DFT results

formula  symmetry  method  remark  energy of mixing from PbHgS2 and PbHgSe2 in the P3m1 structure [meV/atom]
PbHgSeS  Pm  MS-PBEl  doubtful: it includes the strain energy of another functional's geometry  3.946